{"formula": "anti-Th3P4-type Nd₄Bi₃", "xc": "r2SCAN+rVV10", "net moment without 4f moments [μB per formula unit]": 2.42, "magnetisation without 4f moments [T]": 0.13, "spin polarisation at Fermi level percent without 4f moments": -18}
{"formula": "Li₅AlCl₈", "sg": "Cmmm", "xc": "r²SCAN", "nearest neighbours (Al–Cl) [Å]": 2.33, "nearest neighbours (Li–Cl) [Å]": 2.47}
{"formula": "RbAg₂PSe₄", "sg": "I222", "xc": "r2SCAN+rVV10", "distance to the next valence band [eV]": 1.06}
{"formula": "CsIrP", "sg": "P4/nmm", "xc": "r2SCAN+rVV10", "plasma frequency [eV]": 2.71, "rms Fermi velocity [×10⁵ m/s]": 5.08, "resistivity times mean free path [×10⁻¹⁶ Ω m²]": 35.0, "lowest plasma frequency [eV]": 1.00, "highest plasma frequency [eV]": 3.25, "resistivity times mean free path along best axis [×10⁻¹⁶ Ω m²]": 24.9}